DFT results

Cu2SiSe3 (#9) by hybrid DFT (HSE06) => theoretical minimum direct band gap 1.40 eV
covellite CuS (P63/mmc), (21-30) surface by DFT (r2SCAN) => work function Φ 5.3 eV
gadolinium copper oxide (Gd2CuO4) (#139) by DFT (r2SCAN) => E_form -2.9 eV atom⁻¹
FeCo (#166) by DFT (r2SCAN) => E_form 0.0 eV atom⁻¹
BaAl2GeS6 (#1) by hybrid DFT (HSE06) => theoretical minimum direct band gap 4.05 eV, density 3.20 g/cc, decomposition energy (negative if stable) 23 meV atom⁻¹
BaCuTeF (#11) by r2SCAN+rVV10 => density 6.40 g/cc, cohesive energy 4.60 eV atom⁻¹
hexagonal ScRuSi by DFT (r2SCAN) => shear modulus G 108 GPa, modulus of elasticity 268 GPa
Ga2AlAsS3 (Cm) by r2SCAN+rVV10 => density 3.62 g/cc, decomposition energy (negative if stable) 64 meV atom⁻¹, cohesive energy 3.96 eV atom⁻¹
Ti4Zn2O (#227) by r2SCAN+DMFT at 600 K with a fixed double counting => relative DMFT spectral weight of the magnetic ions at the poorer gap edge (taken as 0 for no gap or a gap set by a wide band) 0.00 %
SrAu3Ga4 (#123) by the RPA on formation and cohesion (on r2SCAN's orbitals) => RPA atomization energy per atom 3.21 eV atom⁻¹, formation energy E_f at the RPA level -0.428 eV atom⁻¹
WIr2 (#62) by DFT (r2SCAN) => shear modulus G 209 GPa, modulus of elasticity 527 GPa
Ti9O2N4 (#165), (01-13) slab by DFT (r2SCAN) => work function Φ 3.2 eV
AgVCl5 (#2) by hybrid DFT (HSE06) => theoretical minimum direct band gap 2.03 eV, density 2.73 g/cc, decomposition energy (negative if stable) 42 meV atom⁻¹
AlRu2O6 (#150) by DFT (r2SCAN) (remark: the magnetic order is undecided) => largest atomic magnetic moment 1.23 μ_B, net magnetization 0.00 T, absolute DOS spin polarization at EF 0.00 %, E(lowest non-FM order) − E(FM) -123 meV per magnetic atom
CrVSe2Cl2 (#25) by hybrid DFT (HSE06) => theoretical bandgap 0.6 eV
YZnGe (P63/mmc), (10-14) surface by DFT (r2SCAN) => surface energy γ 1.2 J m-2
BaCa2Br6 (#162) by DFT (r2SCAN) => mean atomic volume 37 A^3/atom
Sr2TcO4 (#139) by DFT (r2SCAN) => E_form -2.6 eV atom⁻¹
FeB-type YNi, element: Ni, hole: whole by r2SCAN, with a whole hole => Ni K-edge energy at the first inflection point (full core hole) 8340.5 eV, Ni K-edge first-peak energy with a full core hole 8341.5 eV, σ_abs at the first Ni K-edge XAS peak (FCH) 0.021 Mb, position of the most intense feature in the nickel K-edge spectrum calculated with a full 1s hole 8354.5 eV
ordered BaHf0.5Ti0.5O3 (#99) by hybrid DFT (HSE06) => theoretical minimum direct band gap 4.09 eV
Fe3Ir8 (#12) by DFT (r2SCAN) => spin-spiral energy gain over the lowest collinear state 0.0 meV per magnetic atom, angular deviation δθ from collinearity for the nearest twisted spin pair in the magnetic spiral 0.00 deg, magnitude of the spin-spiral wave vector q 0 ° per nm
hydrated lime-II by diffusion Monte Carlo on cohesion (with LDA's fixed nodes, against r2SCAN+rVV10) => diffusion Monte Carlo correction to the cohesive energy -0.15 eV atom⁻¹
lithium calcium orthosilicate (Li2CaSiO4) (#121) by hybrid DFT (HSE06) => theoretical bandgap 7.2 eV
Ti2Co3Pt3 (Pmmm) by DFT (r2SCAN) => density 13.28 g/cc, decomposition energy (negative if stable) 6 meV atom⁻¹, cohesive energy 5.70 eV atom⁻¹, DOS at EF 0.30 per eV per atom